DFT results

With r2SCAN, we obtain for (10-10) cleavage through a layer of substitutional Cu on Ta sites in TaN (tantalum(III) nitride) (P-6m2) (WC-type, 1/4 Cu per primitive surface cell (2.95 per nm²), neutral, cleavage plane between layers spaced 1.70 Å, one side N-terminated, the other Ta-terminated) (remark: r2SCAN probably overstates the clean faces' magnetism) a largest atomic magnetic moment (at a rigid opening of 1.4 Å) of 0.48 μB, a largest atomic magnetic moment (at a rigid opening of 2.2 Å) of 0.62 μB and a largest atomic magnetic moment (rigidly separated, far apart) of 0.58 μB.
Calculations on a freestanding 0.57-nm-diameter nanowire oriented along the [010] direction of Ni₂Si (dinickel silicide) (Pnma) (9 atoms/cell, cell formula Ni₆Si₃) with RPBE on rescaled r2SCAN geometries (remark: functionals differ widely on its moments) yield a largest atomic magnetic moment of 0.18 μB, a lowest atomic magnetic moment (negative if opposed to the largest) of -0.01 μB and a net sum of the atomic magnetic moments (per 9-atom cell) of 0.46 μB.
Calculations on a freestanding (100) thin film (t = 0.66 nm) of CoSi (cobalt monosilicide) (P2₁3) (12 atomic planes, top and bottom both Co/Si-terminated, each 0.87 Å from the next Co/Si layer inward as cut, ordered overlayer of 5.2 Cl adatoms per nm² on the upper surface) with r2SCAN (remark: a lower magnetic state may have been missed; magnetic here, unlike the bulk, perhaps spuriously; functionals differ widely on its moments) yield a largest atomic magnetic moment of 1.19 μB, a lowest atomic magnetic moment (negative if opposed to the largest) of -0.84 μB and a net sum of the atomic magnetic moments (per 13-atom cell) of 1.43 μB.
Calculations on a freestanding 0.62-nm-diameter nanowire oriented along the [100] direction of Al₃Hf (I4/mmm) (Al3Ti-type (D022), 7 atoms per axial period, composition Al₅Hf₂) with r2SCAN (remark: magnetic here, unlike the bulk, perhaps spuriously; another spin state competes) yield a largest atomic magnetic moment of 0.08 μB, a lowest atomic magnetic moment (negative if opposed to the largest) of -0.01 μB and a net sum of the atomic magnetic moments (per 7-atom cell) of 0.19 μB.